DFT results

Al2Au10Ca (space group Fmmm) by r2SCAN => DOS at the Fermi level 0.28 per eV per atom
C15H11NS (space group Cmc21) by r²SCAN+rVV10 => bulk-to-shear modulus ratio 2.13, compressional wave velocity 3.68 km/s, shear-wave speed cs 1.98 km/s, Debye velocity 2.21 km/s, ΘD 307 K, minimum lattice thermal conductivity 0.92 W m-1 K-1
AuAmBr6 (space group C2/m) by r²SCAN+rVV10 => magnetic moment 0.00 μB per atom
Pb2(C2O4)Cl2 (space group C2/m) by r²SCAN + SOC => valence-band spin splitting 0.00 meV, valence-band spin-splitting coefficient α 0.00 eV Å, energy separation of the spin-split conduction bands 0.00 meV, spin-splitting parameter α of the conduction band 0.00 eV Å
BiNiLa2 (space group Pnma) by r²SCAN+rVV10 => d ln M/d ln V 1.56, K 52.6 GPa
Ir2Hf2Y (space group I4/mmm) by r2SCAN => bulk elastic modulus 149 GPa
Yb2Te2S2O13 (space group P-1) by r2SCAN => E_form -1.97 eV/atom
CdHgGeSe4 (space group I-4) by r²SCAN+rVV10 => electron density-of-states effective mass 0.12 m_e, 300 K effective density of conduction-band states NC 1e+18 per cm³, energy offset of the second conduction band from the first 1.92 eV, hole eff. mass 0.69 m_e, hole density-of-states effective mass 1.7 m_e, 300 K effective density of valence-band states NV 5.6e+19 per cm³
LiFeH2P2O6 (space group I-42d) by r²SCAN+U => mh (∥ ab) 9.9 m_e, c-axis hole effective mass 17 m_e
UPt3K2S6 (space group Fmmm) by r2SCAN => E_form -1.15 eV/atom
SnZnP2O7 (space group P-1) by r2SCAN => electric field gradient Vzz at Zn 7.92 ×10²¹ V/m², electric field gradient asymmetry η at the zinc nucleus 0.34, Zn quadrupolar coupling constant CQ (absolute value) 23.4 MHz, Zn NQR frequency ν_NQR (highest line) 6.86 MHz, electric field gradient Vzz at Sn -17.7 ×10²¹ V/m², electric field gradient asymmetry η at the tin nucleus 0.60
In4CdP4Se (space group R3m) by r²SCAN+rVV10 shifted to the HSE06 gap => refractive index perpendicular to the c axis at 589 nm 3.31, RI at 589 nm (along c) 3.30
K6IBr3Cl2 (space group C2/m) by r²SCAN+rVV10 shifted to the HSE06 gap => zero-frequency electronic refractive index 1.62, high-frequency relative permittivity 2.61, index of refraction n for 589 nm light 1.64, birefringence Δn at long wavelengths 0.001, refractive-index anisotropy at 589 nm 0.001, Vd 37
CrCs2F6 (space group Fm-3m) by r²SCAN+U => modulus of elasticity in shear 5.9 GPa, elastic modulus (E) 16.1 GPa, Poisson coefficient 0.35, crystal density 3.99 g/cm³, K 18.4 GPa, universal anisotropy factor AU 0.30
RhLiP2O7 (space group P21) by r²SCAN + SOC => valence-band spin splitting 11 meV, valence-band spin-splitting coefficient α 0.08 eV Å, energy separation of the spin-split conduction bands 12 meV
Y2TiPt4Al3 (space group P-4m2) by r2SCAN => yttrium 4d occupation number per atom 2.0, barycentre of the filled part of the Y 4d band referenced to the Fermi energy -2.49 eV, titanium 3d occupation number per atom 2.8, barycentre of the filled part of the Ti 3d band referenced to the Fermi energy -2.06 eV, platinum 5d occupation number per atom 9.0, barycentre of the filled part of the Pt 5d band referenced to the Fermi energy -4.13 eV
V2GdK3O8 (space group P21/m) by r2SCAN => vanadium 3d occupation number per atom 3.0, vanadium 3d band centre (filled states only, valence band top at zero) -2.82 eV, oxygen 2p occupation number per atom 4.9, oxygen 2p band centre (filled states only, valence band top at zero) -1.73 eV
Zr2AgTeO8 (space group C2/m) by r2SCAN => modulus of elasticity in shear 69.9 GPa, elastic modulus (E) 187 GPa, Poisson coefficient 0.34, crystal density 6.04 g/cm³, K 187 GPa, universal anisotropy factor AU 2.2
AuCaAs (space group P63/mmc) by r2SCAN => electric field gradient Vzz at Ca 0.14 ×10²¹ V/m², electric field gradient asymmetry η at the calcium nucleus 0.00, Ca quadrupolar coupling constant CQ (absolute value) 0.135 MHz, Ca NQR frequency ν_NQR (highest line) 0.029 MHz, electric field gradient Vzz at As -15.5 ×10²¹ V/m², electric field gradient asymmetry η at the arsenic nucleus 0.00
SnZn2Ni9 (space group P4/mmm) by r2SCAN => CIELAB lightness L* 85, a* (CIELAB colour) -2, b* value 6, CIELAB chroma 6
KTlSe (space group P21/m) by r²SCAN+rVV10 => hole effective mass along the b axis 0.64 m_e, effective mass of holes at 4° to the a-axis 0.97 m_e, m* of holes at 4° from the normal to (001) 16 m_e
AuSeO3Cl (space group P-1) by r²SCAN+rVV10 => mean net atomic charge of Au from Bader analysis 1.18 e, mean net atomic charge of Se from Bader analysis 2.09 e, mean net atomic charge of Cl from Bader analysis -0.38 e, mean net atomic charge of O from Bader analysis -0.96 e
W4HfSc (space group F-43m) by r2SCAN => real dielectric function ε1(633 nm) 6.3, imaginary dielectric function ε2(633 nm) 31
CuCaBa3 (space group Pm-3m) by r2SCAN => E_form 0.06 eV/atom